Within HSE, the (100) face of CuAl2AsSe2 [#119] (9.9 Å thick) (remark: doubtful) is found to have a work function of 4.7 eV.
Pd substituting for Cu in CuCNS [P63mc] (1 in 8) was studied in r²SCAN, where its energy of substitution equals 1.1 eV.